First-principles data

* Cu (Fm-3m), solute Pd on the (111) surface, unreconstructed, with the B step (close-packed, with a triangular microfacet), on the vicinal (332) surface with terraces 11.7 Å wide, one Pd per 7.6 Å of step, relative to Pd in place of a top-layer Cu atom in the terrace's middle: DFT (PBEsol) (remark: not checked against measurements) E_site (solute replacing Cu at the step edge) 0.08 eV, site energy of the solute embedded in the lower terrace in place of a top-layer copper atom at the step foot 0.02 eV, site energy E_site as an adatom attached to the step edge (bulk reference for the extra host Cu atom) 0.59 eV, relative energy of the adatom-on-terrace configuration (additional Cu atom taken at the bulk energy per atom) 1.44 eV
* cubic metallic silver (Fm-3m, #225), Hf substituting for Ag at the (111) coherent twin boundary, ΔE = E(site) − E(bulk site): RPBE on rescaled r2SCAN geometries (VASP) (remark: not checked against measurements) site energy at 0.0 Å from the fault center (hexagonal stacking) 0.017 eV, segregation energy in a cubic-stacked layer 2.4 Å from the fault centre -0.003 eV
* cubic indium monophosphide (F-43m, #216), Fe substituting for In at the (111) coherent twin boundary, rotation-type twin, net charge 0, vs. the equivalent bulk site: HSE06 on r2SCAN geometries (VASP) (remark: not checked against measurements) relative energy of the site in a hexagonally stacked layer 1.3 Å from the fault centre towards the anion-terminated face -0.006 eV, segregation energy in a cubic-stacked layer 2.1 Å from the fault centre towards the cation face 0.000 eV